Calculated properties

formula & symmetry & system & method & remark & result \\
\hline
HfGeO4 & I41/a & - & r²SCAN, quasi-harmonic to first order & - & axial thermal expansivity (1/c)(dc/dT) at 300 K from the r2SCAN meta-GGA 7.2 ppm/K \\
Cr$_{2}$Se$_{3}$ & P-31c & double counting: fixed, bands: r2scan, kelvin: 600 & r²SCAN+DMFT at 600 K with no U on the anions and a fixed double counting, paramagnetic, with an assumed rate for phonons & sensitive to the assumed scattering & DMFT thermopower in the paramagnetic state at 600 K -36.8 uV/K \\
CaN$_{6}$ & Fddd & wavelength: 589 & HSE06 with independent particles, at 589 nm & - & refractive index n at 589 nm from the HSE06 band structure (below the direct band gap) 1.91; Δn at 589 nm (HSE06 bands, for hν < direct E$_{g}$) 0.687 \\
Cu$_{2}$TeBr & P4mm & - & DFT (r2SCAN) & - & V/N 24.4 Å³ per atom \\